Simulation summary

Compound, Symmetry, Case, Theory, Result
ordered ZnSe0.75Te0.25, Cm, -, PET-OMAD-S (machine-learned potential), volume 24 Å³ per atom
Zn2HfSnO6, P2_1/c, +3% equibiaxial strain in (010), HSE06@PBE, calculated smallest direct gap 3.740 eV
CsSnIBr2 perovskite, P4/mmm, -1% strain applied along the [110] axis, DFT-r2SCAN, mean transverse strain 0.317 %
NbCo6Ge3Si3, P6mm, -, DFT-PBE, density of states within about 0.4 eV of the Fermi level 0.649 states/eV per atom